According to DFT (PBEsol), CdSrNF [R3m, No. 160] has a formation energy of -1.35 eV atom⁻¹.
According to DFT (PBEsol), ordered Ta0.5Nb0.5C [Ama2, No. 40] has a formation energy of -0.23 eV atom⁻¹.
At the DFT (PBE) level, TiTaSi2 [Pmm2, No. 25] (remark: doubtful: it includes the strain energy of another functional's geometry) shows a formation energy of -0.37 eV atom⁻¹.
At the PET-MAD-S 1.6 (machine-learned potential) level, CaZn2Si2 [Imm2, No. 44] shows a formation energy of -0.24 eV atom⁻¹.